With LDA, we obtain for Cs₂KInCl₄ (P2/m, monoclinic) (remark: doubtful) a hole conductivity effective mass (directional harmonic mean) of 1.060 m0. Calculations on Ti₂SSe₂Te (P3m1, trigonal) with rVV10 yield a bulk modulus B of 36 GPa. Calculations on TaW3N4 (Amm2) with r2SCAN yield a formation energy per atom of -0.45 eV atom⁻¹. With PBEsol+DMFT, we obtain for Ti₂Se (P6₃/mmc, hexagonal) (fixed Hf₂Se cell) a largest paramagnetic-state d-shell local moment at long times of 0.202 μ_B, a largest unscreened (instantaneous) d-shell local moment of 1.663 μ_B and a quasiparticle mass renormalisation of 1.303. Calculations on PdSe₂ (P2₁/c, monoclinic) (+2% (001) biaxial strain, out-of-plane dimension fixed) with r2SCAN+rVV10 yield a calculated minimum direct band gap of 0.759 eV. With PET-MAD-S 1.6+D3(BJ) (machine-learned potential), we obtain for HgZnSTe (I2₁2₁2₁, orthorhombic) (uniaxial strain ε = +1.5% along [001]) a Tr(κ_L)/3 at 300 K of 1.331 W m⁻¹ K⁻¹ and a directionally averaged lattice thermal conductivity at 300 K without isotope scattering of 1.342 W m⁻¹ K⁻¹. With PBEsol, we obtain for Sr₂PdO₄ (Cmmm, orthorhombic) a V/N of 16.4 Å³ per atom. Calculations on MgTiN₂ (R3̄m, rhombohedral) (under an applied pressure of 3 GPa) with B3PW91 yield a calculated minimum direct band gap of 2.929 eV.